orthorhombic InAlAsSb (Pmm2); HISS+SOC; atomic volume: 28.1 Å^3/atom
tetragonal CaCu₂Si₂N (I4/mmm); LDA; atomic volume: 14.1 Å^3/atom